Computed values

[DFT-PBEsol] Al2Ga2P2AsSb in Cm, 4/4 superlattice: directional harmonic mean hole mass ⟨1/m_h*⟩⁻¹ = 0.187 m_0
[MS2] In2AlGaP2As2 in Pm, 1/1 superlattice: directional harmonic mean hole mass ⟨1/m_h*⟩⁻¹ = 0.143 m_0
[DFT-PBEsol] ZrSnGeSiO8 in Pm, 2/2 superlattice: directional harmonic mean hole mass ⟨1/m_h*⟩⁻¹ = 1.697 m_0
[DFT-PBE] BaSrCa2N2Cl2 in R3m, 2/2 superlattice (remark: doubtful): directional harmonic mean hole mass ⟨1/m_h*⟩⁻¹ = 4.088 m_0
[GLLB-SC] ferroelectric lithium niobate (remark: doubtful): directional harmonic mean hole mass ⟨1/m_h*⟩⁻¹ = 2.296 m_0
[DFT-PBEsol] RbLaHfZrO6 in Cm, 1/1 superlattice: directional harmonic mean hole mass ⟨1/m_h*⟩⁻¹ = 1.387 m_0
[DFT-PBE] HfZrGeSiO8 in I-4, 1/1 superlattice (remark: doubtful): directional harmonic mean hole mass ⟨1/m_h*⟩⁻¹ = 1.547 m_0
[DFT (r2SCAN)] K2SnGeSb2 in P3m1, 1/1 superlattice: directional harmonic mean hole mass ⟨1/m_h*⟩⁻¹ = 0.299 m_0, isotropic shear modulus μ (Hill approximation) = 16.19 GPa, Hill-averaged Young's modulus = 40.16 GPa, Hill-averaged Poisson ratio = 0.240, longitudinal wave velocity of the polycrystalline aggregate = 3.394 km s⁻¹, transverse wave speed c_T in a polycrystalline solid = 1.984 km s⁻¹
[DFT (r2SCAN)] InGa2AlP4 in Pm: directional harmonic mean hole mass ⟨1/m_h*⟩⁻¹ = 0.263 m_0
[DFT-PBEsol] AlSbO3 in Pm-3m: directional harmonic mean hole mass ⟨1/m_h*⟩⁻¹ = 0.264 m_0
[DFT-PBE] chalcopyrite magnesium germanium arsenide: directional harmonic mean hole mass ⟨1/m_h*⟩⁻¹ = 0.122 m_0
[DFT (LDA)] ScInB2O6 in R32, 2/2 superlattice (remark: doubtful): directional harmonic mean hole mass ⟨1/m_h*⟩⁻¹ = 1.636 m_0
[DFT-PBE] Al2Ga2P3As in Pm, 2/2 superlattice: directional harmonic mean hole mass ⟨1/m_h*⟩⁻¹ = 0.236 m_0
[mBJ] CuPt-ordered GaAlAs2: directional harmonic mean hole mass ⟨1/m_h*⟩⁻¹ = 0.215 m_0
[DFT-PBEsol] BaPbHfSnO6 in P4/mmm, 2 + 2 superlattice (remark: doubtful): directional harmonic mean hole mass ⟨1/m_h*⟩⁻¹ = 1.651 m_0
[PBE+D3(BJ)] MoSTe in R3m: directional harmonic mean hole mass ⟨1/m_h*⟩⁻¹ = 0.886 m_0, isotropic shear modulus μ (Hill approximation) = 40.64 GPa, Hill-averaged Young's modulus = 99.31 GPa, elastic stiffness constant C11 = 179.9 GPa, elastic stiffness constant C12 = 42.25 GPa, elastic stiffness constant C13 = 21.87 GPa
[DFT-PBE] Zn2SeS in P3m1, 4/4 superlattice: directional harmonic mean hole mass ⟨1/m_h*⟩⁻¹ = 0.358 m_0
[DFT (LDA)] Sn2SSe3 in P3m1: directional harmonic mean hole mass ⟨1/m_h*⟩⁻¹ = 0.533 m_0
[DFT-PBEsol] ZnHfO3 in R-3c: directional harmonic mean hole mass ⟨1/m_h*⟩⁻¹ = 1.443 m_0
[DFT-PBEsol] Sr2MgZnF8 in P4/mmm, 2 + 2 superlattice: directional harmonic mean hole mass ⟨1/m_h*⟩⁻¹ = 2.027 m_0
[DFT (r2SCAN)] BaSrHfSnO6 in R-3m, 2/2 superlattice (remark: doubtful): directional harmonic mean hole mass ⟨1/m_h*⟩⁻¹ = 1.159 m_0
[DFT-PBE] NaAgCl2 in P4/nmm, 2/2 superlattice: directional harmonic mean hole mass ⟨1/m_h*⟩⁻¹ = 0.749 m_0
[DFT-PBEsol] BST50 in P4/mmm, 1/1 superlattice (remark: doubtful): directional harmonic mean hole mass ⟨1/m_h*⟩⁻¹ = 1.111 m_0
[DFT-PBE] ZnHgS2 in Pmn2_1: directional harmonic mean hole mass ⟨1/m_h*⟩⁻¹ = 0.241 m_0
[DFT (LDA)] TiPtSi in F-43m: directional harmonic mean hole mass ⟨1/m_h*⟩⁻¹ = 0.753 m_0
[AM05] HfSnGeSiO8 in P2, 2 + 2 superlattice: directional harmonic mean hole mass ⟨1/m_h*⟩⁻¹ = 3.535 m_0
[DFT-PBE] BaSrZrSnO6 in Pmm2, 2/2 superlattice (remark: doubtful): directional harmonic mean hole mass ⟨1/m_h*⟩⁻¹ = 1.219 m_0
[DFT (LDA)] CsRbSnCl6 in F-43m, 1 + 1 superlattice (remark: doubtful): directional harmonic mean hole mass ⟨1/m_h*⟩⁻¹ = 1.533 m_0
[DFT (LDA)] Sn2Ge2SSe3 in Pm, 2/2 superlattice: directional harmonic mean hole mass ⟨1/m_h*⟩⁻¹ = 0.352 m_0, Γ-point frequency of the computational cell's topmost phonon branch = 268.4 cm-1
[DFT-PBE] STO in P4mm (remark: doubtful): directional harmonic mean hole mass ⟨1/m_h*⟩⁻¹ = 1.211 m_0
[PBEsol+D3(BJ)] Cs2Cd2Br3Cl3 in R-3m, 1 + 1 superlattice: directional harmonic mean hole mass ⟨1/m_h*⟩⁻¹ = 0.583 m_0
[DFT-PBE] wurtzite CdTe in P63mc: directional harmonic mean hole mass ⟨1/m_h*⟩⁻¹ = 0.164 m_0; vs experiment: CdTe (F-43m): hole mass = 0.72 m_e